Calculated properties

Na2W2O7 in Cmce, point defect V_O
functional: the study of a defect (r2SCAN, against HSE06's band edges)
defect's formation energy in mid-gap, under the growth that favours it: 1.34 eV

Zn3Al6SiP4Se8 in I-42m, (105) surface
functional: DFT-r2SCAN
remark: may be polar
surface energy: 0.8 J/m2

Sc2Hf3Co3Cu2Sn2Sb3 in Imm2
functional: r2SCANh
calculated band gap: 0.8 eV

Rb3CuSi4 in Pmmn, (010) surface
functional: DFT-r2SCAN
surface energy: 0.3 J/m2